Calculated properties

SiO$_2$ in P4$_1$2$_1$2, no. 92, α-cristobalite type, uniaxial-stress tension in the [110] direction, remaining stresses relaxed / PBEsol (remark: past the first instability in r2SCAN) / true tensile stress at 32.5% strain 35.1 GPa / true tensile stress at 35% strain 39.1 GPa / true tensile stress at 37.5% strain 43.1 GPa / true tensile stress at 40% strain 47.0 GPa / true tensile stress at 42.5% strain 50.8 GPa / true tensile stress at 45% strain 54.3 GPa